DFT results

The (100) surface of Pt2Au3Ag2 [C2/m] (9.5 Å film) was studied in PBEsol, where its work function equals 5.3 eV. cubic Ti-Nb-Mo-Cu compound TiNbMoCu [#216] was studied in optB88-vdW, where its density of states within about 0.4 eV of the Fermi level equals 0.895 states/eV per atom. Within r2SCAN+D3(BJ), rhombohedral H6SeSBr2 [#160] (remark: doubtful: it relaxed to a cell whose proportions differ from the given one's by over 8%) is found to have a mean electron mass of 0.54 m_e. WPd5Pt3 [Imm2] was studied in PET-OMAD-S (machine-learned potential), where its volume equals 15 Å³/atom. Within r²SCAN, a (11-20) slab of trigonal magnesium mercury telluride (MgHgTe2) [#156] (6.9 Å film) is found to have a calculated band gap of 1.9 eV. Within HSE06, the (0001) surface of Ni3Sn4 [R-3m] (8.7 Å film) (remark: doubtful) is found to have a work function of 3.8 eV. Within r2SCAN+rVV10, the (11-20) surface of CoPt2Ni4 [R3m] (3.9 Å film) is found to have a net moment of 1.0 μB/atom. Within r2SCAN+SOC, the (11-20) surface of InAl4P3Sb2 [R3m] (8.2 Å film) (remark: doubtful: it includes the strain energy of another functional's geometry) is found to have a surface energy of 0.6 J/m2. A (010) slab of monoclinic ZnSr2NAs [#11] (4.0 Å film) was studied in PBEsol, where its ionization energy equals 3.1 eV. When VPt3 (phase not stated) is measured, the ordered moment is 1 μB (for V, 1.7 K, atomically ordered). Within r2SCAN+SOC, cubic V-Pt compound VPt3 [#221] is found to have a density of states within about 0.4 eV of the Fermi level of 0.886 states/eV per atom, a largest spin moment on one atom of 1.686 μB and a largest orbital moment on one atom, in size of 0.051 μB. Ir_{Cu} in stannite-type SnCdCu2Se4 (1 in 8) was studied in PBEsol (remark: doubtful: the moment doesn't fit the electron count, so bands are partly filled on this k-mesh), where its net spin moment of the cell equals 0.518 μB and its largest spin moment on one atom equals 0.187 μB. Within PET-OMat-S+D3(BJ) (machine-learned potential), triclinic Hg4Mg2S2TeSe3 [#1] is found to have an energy of formation of -0.5 eV/atom. A substitutional vanadium impurity at the Zr site in tetragonal Zr-Pd-Ag compound ZrPdAg [#129] (1 in 8) was studied in r2SCAN+SOC, where its density of states within about 0.4 eV of the Fermi level equals 0.541 states/eV per atom. Within AM05, a (001)-oriented film of nickel tin arsenide (Ni5SnAs2) (about 11 Å thick (on the ordered crystal's own axes)) is found to have a work function of 4.9 eV. Within r2SCAN+D3(BJ)-ATM, Te substituting for Se (next to 2 Ba, 1 Ca and 3 Sr) in BaSr2CaSe4 [P2/m] (1 in 16) is found to have a substitution energy of 0.9 eV. Within PBEsol, Ge_{In} in cubic Au-In compound AuIn2 [#225] (1 in 16) is found to have a density of states within about 0.4 eV of the Fermi level of 0.329 states/eV per atom.